DFT results

matlockite (PbFCl); GGA-PBEsol; enthalpy of formation -1.8 eV per atom; vs experimental value: formation enthalpy = -534.7 kJ/mol (298 K)
hexagonal diplatinum silicide; LDA (remark: doubtful: it includes the strain energy of another functional's geometry); enthalpy of formation -0.7 eV per atom; vs experimental value: Pt2Si (I4/mmm): formation enthalpy = -0.737 eV/atom (298 K)
PtPdSTe [Pmm2]; GGA-PBEsol; enthalpy of formation -0.3 eV per atom
ordered Ga0.4Al0.6Sb [Imm2]; GGA-PBEsol; enthalpy of formation -0.1 eV per atom
L10 PtNi [P4/mmm]; GGA-PBE; enthalpy of formation -0.1 eV per atom; vs experimental value: Pt0.5Ni0.5 (alloy, Fm-3m): formation enthalpy = -9.264 kJ/mol (298 K, solid solution, from solid Pt and Ni)
Al2GaNi2 [P3m1]; GGA-PBEsol; enthalpy of formation -0.6 eV per atom
TiGeSi2O8 [C2]; r²SCAN+D3(BJ)-ATM (remark: doubtful: it includes the strain energy of another functional's geometry); enthalpy of formation -2.7 eV per atom
Ga3P2As [Imm2]; GGA-PBE; enthalpy of formation -0.4 eV per atom